We ran DFT-LDA on TiAl3-type TaPd3 and found that its density of states within about 0.4 eV of the Fermi energy is 0.406 states/eV per atom. We ran DFT (r2SCAN) on Rb2TeBr3ClI2 [No. 8] and found that its cell volume per atom is 38.4 Å3/atom. When a (110) slab of Hf2RuRh [No. 225] (6.8 Å thick layer) is calculated with DFT (PBEsol), the E_vac − EF is 4.30 eV. We ran DFT (PBEsol) on InGa2P3 [No. 12] and found that its heat of formation is -0.20 eV/atom.